Simulation summary

## CaPbTeS in P4/mmm, tetragonal
r2SCAN meta-GGA results
G_Hill: 27.70 GPa
modulus of elasticity (Hill average): 69.53 GPa
elastic stiffness constant C11: 84.28 GPa
elastic stiffness constant C12: 41.67 GPa
elastic stiffness constant C13: 14.47 GPa
elastic stiffness constant C33: 116.1 GPa

## Hf2ZrO in C2, monoclinic
MACE-MPA-0 (machine-learned potential) results
G_Hill: 67.94 GPa
modulus of elasticity (Hill average): 179.8 GPa
Γ-point frequency of the computational cell's topmost phonon branch: 389.6 cm^-1
formation energy referenced to the P6322 phases of Zr3O and Hf3O: 2.818 meV per atom
Poisson's ratio (Voigt–Reuss–Hill average): 0.323
speed of sound (longitudinal, polycrystalline): 4.864 km/s

## Sr2Mg2ZnCu3Si4 in Cm, monoclinic
PET-OMat-S (machine-learned potential) results
G_Hill: 38.59 GPa
modulus of elasticity (Hill average): 96.66 GPa
Γ-point frequency of the computational cell's topmost phonon branch: 304.8 cm^-1
formation energy referenced to the P-3m1 phases of SrMgZn2Si2 and SrMgCu2Si2: 3.008 meV per atom
Poisson's ratio (Voigt–Reuss–Hill average): 0.253
speed of sound (longitudinal, polycrystalline): 5.182 km/s

## Pd2Ag7 in P-62m
EAM (force field) results
G_Hill: 29.50 GPa
modulus of elasticity (Hill average): 81.15 GPa
elastic stiffness constant C11: 159.3 GPa
elastic stiffness constant C12: 88.84 GPa
elastic stiffness constant C13: 72.79 GPa
elastic stiffness constant C33: 189.7 GPa